We ran r2SCAN+U on Mn2HfSe6 (P-3m1) and found that its mass per unit volume is 5.84 g/cm^3, its decomposition energy ΔE_d (compound minus competing phases) is 92 meV/atom and its D(E_F) is 0.24 per eV per atom.

We ran DFT-r2SCAN on a neutral missing S atom in 2H-LiTaS2 (#194) and found that its net magnetic moment of the vacancy supercell relative to the pristine supercell is 0.00 Bohr magnetons.

We ran DFT-r2SCAN on the (100) surface of ThRhSi3 (I4mm) and found that its γ_surf is 1.36 J/m^2.

When a (11-2) slab of ScIn(PO4)2 (#12) is calculated with DFT-r2SCAN, the γ_surf is 0.74 J/m^2.